DFT results

| formula | symmetry | system | functional | result | lab value |
|---|---|---|---|---|---|
| Ca2NiSi3 | P6/mmm, no. 191 | (10-11)-oriented surface, treated as non-magnetic | r2SCAN meta-GGA | electron work function 3.08 eV | - |
| NbTc4Ge2 | P42/mnm, no. 136 | - | r2SCAN meta-GGA | average volume per atom 15.4 Å³ per atom | - |
| Cu3MoAsSe3 | I-43m, no. 217 | - | r2SCAN meta-GGA | D_calc 5.70 g/cm^3; cohesive energy 3.80 eV atom⁻¹ | - |
| MnGa3O6 | P-1, no. 2 | - | r2SCAN meta-GGA | E_form -2.07 eV atom⁻¹ | - |
| CePt8 | P-31m, no. 162 | - | r2SCAN meta-GGA | D_calc 19.09 g/cm^3; formation energy ΔE_cp relative to the most competing phases 107 meV atom⁻¹; cohesive energy 5.91 eV atom⁻¹; DOS(E_F) 1.02 per eV per atom | - |
| Ca5Si3 | I4/mcm | - | r2SCAN meta-GGA | net magnetic moment μ 0.00 μB/atom | - |
| Li3Ti3V5Co8Si8 | Pmm2, no. 25 | - | r2SCAN, under hydrostatic pressure | hydrostatic bulk modulus 187 GPa | - |
| Ca5InGe9O24 | Cm, no. 8 | - | HSE06 hybrid DFT | E_form -2.09 eV atom⁻¹ | - |
| HgIn6Te4 | P-1 | (11-1) surface | r2SCAN+rVV10 | surface energy per unit area 0.38 J m⁻² | - |
| Nb2Be17 | C2/m | - | r2SCAN meta-GGA | E_form -0.17 eV atom⁻¹ | - |
| zinc orthosilicate-II | - | - | r2SCAN meta-GGA | D_calc 4.66 g/cm^3; formation energy ΔE_cp relative to the most competing phases 15 meV atom⁻¹; cohesive energy 4.93 eV atom⁻¹ | Zn2SiO4 (willemite, R-3): density 4 g/cm³ (specific gravity of mineral) |
| anti-Th3P4-type Gd4Sb3 | - | - | r2SCAN+rVV10 | maximum local magnetic moment 7.37 Bohr magnetons; magnetization 1.82 T; magnitude of the spin polarisation of the Fermi-level density of states 100 %; energy of the lowest non-ferromagnetic order relative to the ferromagnetic state 87 meV per magnetic atom | - |
| Ca4MgTeSe4 | I4/m, no. 87 | - | r2SCAN+rVV10 | average volume per atom 25.9 Å³ per atom | - |
| ilmenite-type lithium metatantalate | - | - | r2SCAN meta-GGA | D_calc 7.01 g/cm^3; formation energy ΔE_cp relative to the most competing phases 53 meV atom⁻¹; cohesive energy 6.50 eV atom⁻¹ | LiTaO3 (R3c): density 7.465 g/cm³ (congruent, 48.5% Li/(Li+Ta), bulk) |
| MnSn2O5 | Cc | (31-4) surface | r2SCAN meta-GGA | surface energy per unit area 1.17 J m⁻² | - |
| Li3SbTe3 | Pna21, no. 33 | - | G0W0@r2SCAN | theoretical G0W0 band gap 2.56 eV | - |
| TiV4W8Hg2 | P21/c, no. 14 | - | r2SCAN meta-GGA | net magnetic moment μ 0.00 μB/atom | - |
| Li3Zr6O2 | P-3m1, no. 164 | - | r2SCAN meta-GGA | E_form -1.00 eV atom⁻¹ | - |
| CaSc2S4 | Pnma, no. 62 | (0 0 1)-oriented surface | r2SCAN meta-GGA | surface energy per unit area 0.72 J m⁻² | - |
| PdSbO4 | Cmmm | - | r2SCAN meta-GGA | E_form -1.02 eV atom⁻¹ | - |
| SrCa2SnTe4 | R-3m, no. 166 | - | r2SCAN+rVV10 | E_form -1.52 eV atom⁻¹ | - |
| PdPt3Bi4 | P-3m1, no. 164 | - | DFT (PBEsol) | bulk modulus K 118 GPa | - |
| ScCuSb | R3m, no. 160 | - | r2SCAN meta-GGA | D_calc 6.38 g/cm^3; formation energy ΔE_cp relative to the most competing phases 39 meV atom⁻¹; DOS(E_F) 0.13 per eV per atom | - |
| Nb6AlBi | P4/mmm, no. 123 | - | DFT (PBEsol) | E_form -0.08 eV atom⁻¹ | - |
| Hf3TiO8 | I-42m, no. 121 | - | G0W0@r2SCAN | offset of the lowest direct bandgap above the fundamental bandgap in one-shot GW before excitonic corrections 0.15 eV | - |
| Mg4HgS5 | I-4, no. 82 | - | HSE06 hybrid DFT | theoretical VBM–CBM gap 3.42 eV | - |
| Hf3Al3C5 | P63/mmc | - | r2SCAN meta-GGA | net magnetic moment μ 0.00 μB/atom | - |
| Cs3SiF7 | P4/mbm | - | r2SCAN+rVV10 | net magnetic moment μ 0.00 μB/atom | - |
| Ag3SO4 | Fm-3m, no. 225 | - | DD-RSH-CAM with spin-orbit coupling | theoretical VBM–CBM gap 4.53 eV | - |
| Sc8InSe6S6 | P-3m1, no. 164 | - | r2SCAN meta-GGA | D_calc 3.58 g/cm^3; formation energy ΔE_cp relative to the most competing phases 75 meV atom⁻¹; cohesive energy 5.12 eV atom⁻¹; DOS(E_F) 0.26 per eV per atom | - |
| D022 tantalum trialuminide | - | - | r2SCAN+rVV10 | D_calc 6.98 g/cm^3; formation energy ΔE_cp relative to the most competing phases -119 meV atom⁻¹; cohesive energy 5.25 eV atom⁻¹; DOS(E_F) 0.16 per eV per atom | density 7.02 g/cm³ (298 K), cohesive energy 4.79 eV per atom (DO22, derived from heat of formation) |
| chalcopyrite ZnGeAs2 | I-42d | - | r2SCAN meta-GGA | bulk modulus K 70 GPa | - |